DFT results

cubic MgO (210) slab model (rock salt, Fm-3m, 5 cation layers, no substrate), adsorbate-free by r²SCAN+rVV10 (remark: not checked against measurements; the k-mesh can miss a band edge) => ionisation energy (mean of both faces) 5.49 eV, electron affinity (mean of both faces) 2.22 eV, calculated band gap (counting any surface states) 3.26 eV